DFT results

We ran GGA-PBEsol on Ca2AgN (space group P-1) and found that its resistivity ρ at 300 K is 32 uOhm cm.
We ran r²SCAN on ordered Sc0.5Al0.5N (space group Pna21, orthorhombic) and found that its bulk elastic modulus is 166 GPa.
We ran r²SCAN on La3AgIn2Se8 (space group I-42d, tetragonal) and found that its formation energy per atom is -1.5 eV/atom.
We ran r²SCAN on Sc6WO12 (space group R-3, rhombohedral) and found that its low-frequency dielectric constant is 30.
We ran r²SCAN on thoreaulite (SnTa2O6) and found that its low-frequency dielectric constant is 60.
When TlAgZn2O4 (space group I-42m, tetragonal) is calculated with r²SCAN, the formation energy per atom is -1.0 eV/atom.
When BeGeTeO6 (space group P42nm, tetragonal) is calculated with r²SCAN, the cell volume per atom is 9 Å³ per atom.
We ran r²SCAN on Tl2La2Ag4ThTe8 (space group C2/m) and found that its rigidity modulus is 15 GPa and its modulus of elasticity in tension is 37 GPa.
When Mg3GeSe4 (space group Cmmm, orthorhombic) (bands: hse06, direction: fastest, kelvin: 300, field: 100, length: 50) is calculated with ensemble Monte Carlo (on r²SCAN's valleys corrected by HSE06) (remark: with imaginary phonons left out, with couplings borrowed from higher states), the maximum of the electron velocity–field curve is 1.21 10⁷ cm/s, the electric field to reach 90% of the maximum electron drift velocity is 88 kV/cm, the electron drift velocity under an applied field of 100 kV/cm is 1.17 10⁷ cm/s, the average energy per electron in an electric field of 100 kV/cm is 0.225 eV, the average electron velocity over the first 50 nm at 100 kV/cm is 1.17 10⁷ cm/s and the Monte Carlo electron mobility along the field is 160 cm² V⁻¹ s⁻¹.
When CsZnInTe3 (space group C2/c, monoclinic) (temperature: 300) is calculated with r²SCAN+rVV10, the largest eigenvalue of κ_lat (r2SCAN, phonon BTE, T = 300 K) is 0.42 W/(m·K), the mean κ_lat at 300 K with no phonon–isotope scattering (r2SCAN phonon BTE) is 0.37 W/(m·K), the four-phonon scattering fraction for heat-carrying modes at 300 K from the Boltzmann transport equation with r2SCAN is 24.3 %, the Λ_50 at 300 K (phonon BTE, r2SCAN) is 3.6 nm, the κ_lat along the a axis at 300 K from the phonon Boltzmann equation in r2SCAN is 0.41 W/(m·K) and the lattice thermal conductivity along the b axis at 300 K (BTE, r2SCAN) is 0.42 W/(m·K).
When TiNb6MoC8 (space group Fm-3m) is calculated with r²SCAN, the bulk elastic modulus is 311 GPa.
We ran r²SCAN on InSnS2 (space group P4/mmm, tetragonal) and found that its mass density is 5.26 g/cm^3, its energy relative to the most stable decomposition products is 158 meV atom⁻¹, its cohesive energy is 3.34 eV/atom and its electronic DOS g(E_F) is 0.29 per eV per atom.
When TlIn(PO4)(OH) (space group Pna21, orthorhombic) (temperature: 300) is calculated with Boltzmann equation in r²SCAN, the mode-averaged phonon linewidth normalized by frequency at 300 K with the r2SCAN meta-GGA is 27.7 %.
We ran r²SCAN+rVV10 on the (221) surface of CaSn2S4 (space group Cmmm) (remark: perhaps lowered by a distortion) and found that its surface formation energy is 0.3 J/m^2.
We ran anisotropic Eliashberg theory in r²SCAN on Nb2MoGe2 (space group P4/mbm) and found that its superconducting transition temperature from anisotropic Eliashberg theory with the r2SCAN functional is 5.2 K.
We ran r²SCAN on Hf2NbAl (space group Cmcm, orthorhombic) and found that its α_V/3 at 300 K (r2SCAN, full QHA) is 7.9 10⁻⁶/K, its absolute ratio of negative- to positive-Grüneisen mode contributions to thermal expansion at 300 K, calculated with r²SCAN is 0.00 % and its mean linear CTE (300–1000 K) mismatch with 8 × 10⁻⁶/K (r2SCAN) is 0.2 10⁻⁶/K.
When ordered Na0.5Li0.5C6 (space group Pmmm, orthorhombic) (spin-orbit: if heavy) is calculated with anisotropic Eliashberg theory in r²SCAN, the superconducting transition temperature from anisotropic Eliashberg theory in r2SCAN, including any correction for spin-orbit coupling is 2.5 K.
We ran Boltzmann equation in PET-OMAD, on a structure that the potential relaxed and DFT didn't on Nb2SiTe4 (space group P-1, triclinic) (temperature: 300) and found that its relative coherence contribution to the lattice thermal conductivity at 300 K (BTE, machine-learned potential) is 0.99 %, its four-phonon scattering fraction for heat-carrying phonons at 300 K (BTE, MLIP) is 4.8 %, its phonon mean free path at which the normalized cumulative κ_L reaches 0.5 (BTE with an MLFF, T = 300 K) is 112.5 nm, its MLIP lattice thermal conductivity in the a direction at 300 K from the phonon BTE is 2.58 W/(m·K), its lattice thermal conductivity κ_b at 300 K from BTE calculations with an ML potential is 13.80 W/(m·K) and its MLIP-based BTE lattice thermal conductivity along c at 300 K is 14.25 W/(m·K).
When Sr2LuS3 (space group P-3m1) is calculated with r²SCAN, from the optical spectrum, the free-carrier plasma frequency ω_p is 3.35 eV.
When AgCuHgSiTe4 (space group I-4, tetragonal) is calculated with r²SCAN, the magnetic moment is 0.0 μB per atom.
We ran r²SCAN on Mg3BiN (space group P63/mmc, hexagonal) (remark: the magnetic order is undecided) and found that its magnetic moment is 0.0 μB per atom.
When YMg5Zr4 (space group Cmmm, orthorhombic) (spin-orbit: if heavy) is calculated with r²SCAN with the coupling to phonons, the γ (r2SCAN, with SOC correction if any) is 32.80 mJ/(mol K²).
When TiTc3 (space group Fm-3m, cubic) is calculated with r²SCAN, the mass density is 9.77 g/cm^3, the energy relative to the most stable decomposition products is 56 meV atom⁻¹, the cohesive energy is 6.13 eV/atom and the electronic DOS g(E_F) is 0.70 per eV per atom.
We ran r²SCAN on the (11-20) surface of Cd2TeS (space group R3m) and found that its ionization potential (IP) is 5.5 eV.